W(110) + (2×1)-O(3-fold hollow) at θ = 1/2, reaction aniline → NHPh* + H* (by N-H scission, on the surface's metal atoms), 1.13 nm² cell; RPBE//r²SCAN+rVV10 (remark: not checked against measurements); adsorbed-product state energy with respect to the isolated reactants 0.05 eV
amorphous SiO2 film surface with an areal OH density of 4.1/nm², reaction O-H* + CoCp2 → O-Co(C5H5)* + CpH (CoCp2 = bis(cyclopentadienyl)cobalt) at a full inhibitor layer of acetic acid (bound by AcOH + OH* → C2H3O2* + H2O; 3.4 per nm²), 1.45 nm² cell; HSE06-D3(BJ)//r²SCAN+rVV10 (remark: not checked against measurements; one patch of a glass that a learned potential made; the slab has a lower form); adsorbed-product state energy with respect to the isolated reactants 0.79 eV; reaction energy from the separated reactants to the separated products 0.83 eV
loss of one H atom from adsorbed CHCCHCCH to the Ru(0001) surface, leaving CHCCHCC* and H*; r²SCAN+rVV10//rev-vdW-DF2 (remark: not checked against measurements); reaction energy with each species adsorbed separately 0.02 eV
Al(CH2CHCH2)(N(CH3)2)* → Al(CH2CHCH2)* + N(CH3)2* on Al/Rh-terminated RhAl(110); RPBE//rev-vdW-DF2 (remark: this method puts whole depositions too far uphill); reaction energy with each species adsorbed separately 0.55 eV
loss of one H atom from adsorbed CH3NH to the Rh(111) surface, leaving CH3N* and H*; rev-vdW-DF2 (remark: not checked against measurements); reaction energy with each species adsorbed separately -0.52 eV
surface step CH3C(CH2)CH2* + O* → CH3C(CH)CH2* + OH* on the (321) face of molybdenum; RPBE//rev-vdW-DF2 (remark: not checked against measurements); reaction energy with each species adsorbed separately 0.45 eV
(0001) surface of β-Si3N4 with 6.0 OH and 6.0 NH groups per square nanometre, reaction O-H* + MoCp2H2 → O-MoH(C5H5)2* + H2 (MoCp2H2 = bis(cyclopentadienyl)dihydridomolybdenum), 1.50 nm² cell; HSE06-D3(BJ)//r²SCAN+rVV10 (remark: not checked against measurements; the slab has a lower form); adsorbed-product state energy with respect to the isolated reactants -0.51 eV; reaction energy from the separated reactants to the separated products -0.42 eV; energy required to desorb the gaseous product 0.09 eV
H loss from adsorbed CH3C(CH)CH3 to give CH3C(C)CH3* and H* on β-Mo2N(001) with Mo/N termination; optB88-vdW//rev-vdW-DF2 (remark: not checked against measurements); reaction energy with each species adsorbed separately -0.41 eV